Simulation summary

amorphous InGaZnO4, O atom (neighbours Ga at 1.87 Å (which has 4 O), Ga at 1.92 Å (5 O), In at 2.09 Å (5 O); 2.91 Å from the defect) at an O vacancy (charge 0; the missing O was bonded to 2 In and 1 Ga; nearest metals In at 1.4 Å, Ga at 1.7 Å, In at 2.2 Å, Ga at 3.7 Å and Ga at 3.7 Å), broadening width 1 eV, energies corrected to reproduce the experimental peak in ZnO by r2SCAN with half a core hole (remark: not checked against measurements; a learned potential made the glass) → peak cross-section of the O K-edge absorption (1st of 4 peaks) 0.39 Mb, peak cross-section of the O K-edge absorption (2nd of 4 peaks) 1.15 Mb, peak cross-section of the O K-edge absorption (3rd of 4 peaks) 1.04 Mb, peak cross-section of the O K-edge absorption (4th of 4 peaks) 0.74 Mb